Computed values

1. non-crystalline Si$_{3}$N$_{4}$ with 4.3 surface NH$_{2}$ and 4.3 surface NH per square nanometer, reaction RuO4 → RuO4* (in which the surface's Si-N bond parts) at a full inhibitor layer of methanesulfonic acid (bound by MeSO3H + NH2* → CH3SO3* + NH3; 3.4 per nm²), less one molecule per cell,, 1.16 nm² of surface per supercell: rev-vdW-DF2//r2SCAN+rVV10 (remark: not checked against measurements; a structure isn't fully relaxed; from a constrained structure, not a true saddle; its edge-sharing tetrahedra may be unusually reactive; one patch of a glass that a learned potential made; the slab has a lower form) E$_{TS}$ relative to the separated reactants 2.91 eV, activation energy E$_{a}$ referenced to the adsorbed state 3.49 eV, change in transition-state energy on inhibition, inhibited minus uninhibited, most favourable site on each surface 2.58 eV
2. bare ruthenium(0001), reaction RuCp2 → C10H9Ru* + H* (by C-H scission; RuCp2 = bis(cyclopentadienyl)ruthenium) at a full inhibitor layer of butanal (bound by butanal → C4H7O* + ½ H2; 3.8 per nm²), 1.57 nm² of surface per supercell: rev-vdW-DF2//r2SCAN+rVV10 (remark: not checked against measurements; the inhibitors move aside, over an unknown barrier) E$_{TS}$ relative to the separated reactants 1.33 eV, activation energy E$_{a}$ referenced to the adsorbed state 1.94 eV, change in transition-state energy on inhibition, inhibited minus uninhibited, most favourable site on each surface 3.04 eV, energy of the adsorbed products relative to the separated reactants -0.01 eV